amorphous InGaZnO4 (cooled at 270 K/ps), H atom (neighbours In at 1.75 Å (which has 5 O), Zn at 1.99 Å (4 O); nearest O at 2.52 and 2.55 Å) at interstitial H (charge -1; as H on metal; nearest metals In at 1.8 Å, Zn at 2.0 Å, Zn at 2.5 Å, Ga at 3.2 Å and Zn at 3.2 Å) | HSE06 on r²SCAN geometries (remark: such values missed their lab check, which had only other elements; a learned potential made the glass; usually not the lowest form at this charge; includes a lasting rearrangement of the glass) | C_Q(²H) 0.068 MHz | asymmetry parameter of the nuclear quadrupole interaction 0.07
the reaction Ir(CH3C(O)CC(CH3)O)* → Ir* + CH3C(O)CC(CH3)O* on Ir(211) | RPBE//rev-vdW-DF2 (remark: no saddle, and the path may rise further) | ΔE_max of the proposed path vs. adsorbed reactant 0.05 eV
clean Ru(0001) surface, reaction Ru(tmm)(CO)3 → C7H5O3Ru* + H* (by C-H scission; Ru(tmm)(CO)3 = tricarbonyl(trimethylenemethane)ruthenium) at a full inhibitor layer of pyridine (bound by pyridine → pyridine*; 2.5 per nm²), 1.57 nm² supercell, gas pressure 10 Pa | transition-state theory on optB88-vdW//r²SCAN+rVV10 (remark: not checked against measurements; an unconfirmed saddle; assumes that the H is carried off; the inhibitors move aside, over an unknown barrier; with estimated vibrations) | log10 of the net rate per site in s⁻¹ at 150 °C, ignoring competing reactions -7.5 | log10 of the net rate per site in s⁻¹ at 250 °C, ignoring competing reactions -6.3 | log10 of the net rate per site in s⁻¹ at 350 °C, ignoring competing reactions -5.5
ligand redistribution SiH₂Cl₂(g) + BH₃(g) → SiH₃Cl(g) + BH₂Cl(g) | transition-state theory with Eckart tunneling on PW6B95-D3(BJ)//ωB97X-D3(BJ) (remark: not checked against measurements) | log₁₀[k∞(100 °C)/(cm³ molec⁻¹ s⁻¹)] -18.0 | log₁₀[k∞(200 °C)/(cm³ molec⁻¹ s⁻¹)] -17.0 | log₁₀[k∞(300 °C)/(cm³ molec⁻¹ s⁻¹)] -16.3 | log₁₀[k∞(400 °C)/(cm³ molec⁻¹ s⁻¹)] -15.8
wurtzite AlN (P63mc), interstitial N, charge -1, atom: Al with 5 N at 1.86 to 2.00 Å, 2.0 Å from the defect | HSE06 ΔSCF on r²SCAN geometries (remark: such values missed their lab check, which had only other elements) | change in aluminum 2p binding energy from its perfect-crystal value -0.65 eV
a-Si₃N₄ with an areal density of 4.3 per nm² for NH₂ and 4.3 per nm² for NH, reaction N-H* + Ru(PhEt)(Et-chd) → N-Ru(Et-chd)(PhEt·H)* (Ru(PhEt)(Et-chd) = (1-ethyl-1,4-cyclohexadiene)(ethylbenzene)ruthenium) at a full inhibitor layer of butanal (bound by butanal → C4H8O*; 0.9 per nm²), 1.16 nm² supercell, gas pressure 10 Pa | transition-state theory on rev-vdW-DF2//r²SCAN+rVV10 (remark: not checked against measurements; an unconfirmed saddle; its edge-sharing tetrahedra may be unusually reactive; one patch of a glass that a learned potential made; the slab has a lower form; with estimated vibrations) | log k (base 10, k in s⁻¹) for the surface reaction from the adsorbed state at 250 °C -6.5
alpha-quartz SiO₂, complex of phosphorus substituting for silicon and an oxygen vacancy, total magnetic moment 0 μB for q = +3 and 1 μB for q = +2, metastable configuration at q = +2 | HSE (remark: it has rearranged away from the named sites; the pair isn't bound at some charges; an unsure charge correction; such values missed their lab check) | E_rel (q = +3, from the q = +2 geometry) 2.03 eV | Huang–Rhys factor in charge state +3, starting from the geometry of charge state +2 51 | effective phonon energy ħΩ in charge state +3, along the +3/+2 configuration coordinate 35 meV | E_rel (q = +2, from the q = +3 geometry) 2.38 eV | Huang–Rhys factor in charge state +2, starting from the geometry of charge state +3 47 | effective phonon energy ħΩ in charge state +2, along the +3/+2 configuration coordinate 46 meV
bare W(110) surface, ordered monolayer of the thiol C10H5F17S (R-SH → RS* + ½ H2, R = 1H,1H,2H,2H-perfluorodecyl), 3.54 molecules/nm², 1 per cell | rev-vdW-DF2 (remark: not checked against measurements) | average reaction energy per adsorbate (uncoated surface and gas as reference, negative = favourable) -3.04 eV | area-normalised energy of reaction between the uncoated substrate and the vapour (negative when exothermic) -10.8 eV/nm² | WF of the uncoated surface 5.07 eV
Si₄O₅N₂/Si(001) interface, Si dangling bond (backed by three Si, a model of the Pb1 centre) near the interface, 1.0 Å into the Si from interface 2, total charge 0, reaction: Si• + H2 → Si-H + H | r²SCAN+rVV10 + transition-state theory with a kT/h prefactor (remark: one path at one site in one model; the released atom ends up bonded, not free; the same calculation in HSE06 missed its lab check) | decadic logarithm of the forward rate constant in 1/s, corrected for zero-point energy, at 125 °C 2.6 | decadic logarithm of the forward rate constant in 1/s, corrected for zero-point energy, at 400 °C 7.0 | common logarithm of the zero-point-corrected back-reaction rate in s⁻¹ at 125 °C 8.6 | common logarithm of the zero-point-corrected back-reaction rate in s⁻¹ at 400 °C 10.6
wurtzite-structure Al₀.₆₇Sc₀.₃₃N with 16.7% of its cation sites occupied by Ga, (0001) film, -2% biaxial strain, one Al₂₄Sc₁₆Ga₈N₄₈ SQS | GGA-PBEsol (remark: the same calculation in r2SCAN+rVV10 missed its lab check) | ion-clamped dielectric constant perpendicular to c 5.57 | ε∞ parallel to c 5.83
MnP-type NiSi (Pnma), complex of silver substituting for nickel and a nickel vacancy, most stable configuration on the diffusion path | r²SCAN (remark: a rival form or path lies close; not checked against measurements) | trace of the relaxation volume tensor 4.3 Å3
TiN(111), with a full layer of O in the places of the next N, and H on one O in three, reaction O-H* + MoO2Cl2 → O-MoO2Cl* + HCl (first ligand exchange), 0.93 nm² surface cell | rev-vdW-DF2//r²SCAN+rVV10 (remark: not checked against measurements) | E_rxn (separated products vs. separated reactants) -0.14 eV | reaction energy from separated reactants to separated products, best site found -0.23 eV | reaction energy ΔE, separated reactants → adsorbed products (before desorption) -0.57 eV | energy needed to release the adsorbed product into the gas phase 0.43 eV
beta-Ga2O3 (C2/m), vacancy of Ga, on the Ga site with 4 O neighbours at a mean 1.84 Å, net spin 1 μB at charge 0 and 2 μB at charge -1, in a metastable form at charge 0 | DD-r²SCAN (remark: one charge is never the lowest (negative U); may be a broken-symmetry spin state; other motions may carry the capture; such barriers missed their lab check, and real ones can be far lower) | non-radiative electron-capture barrier by Marcus theory, starting from charge state 0 0.87 eV
gaseous Hf(vinyl)Cl3, name: trichloro(vinyl)hafnium | ωB97M-V//ωB97X-D3(BJ) | C 2p contribution to the hole orbital after ionisation without geometry relaxation 86 % | Cl 3p contribution to the hole orbital after ionisation without geometry relaxation 7 % | proportion of the orbital vacated on vertical ionisation lying outside the occupied shells of the free atoms 4 % | r_rms of the orbital vacated on vertical ionisation 1.6 angstrom
ethyl thiol on an unpassivated nickel (111) surface, coverage 1.20 × 10¹⁴ cm⁻², molecular state | r²SCAN+rVV10 (remark: at best metastable, as a reacted form is lower in r2SCAN+rVV10) | substrate deformation energy E_def,sub 0.11 eV | energy cost of distorting the adsorbate from its free geometry to its adsorbed geometry 0.03 eV | interaction energy of the deformed adsorbate and surface -1.57 eV | E_ads,nl (nonlocal dispersion part of the adsorption energy) -0.39 eV
ZnO (P63mc) at a doping level of 1.2×10²¹ cm⁻³ (2.78% substitution of Zn by Ge), periodically doped with neutral impurities, r2SCAN cell parameters from before doping, excluding SOC | TASK on r²SCAN geometries (remark: not checked against measurements) | ratio of free-electron concentration to dopant concentration 2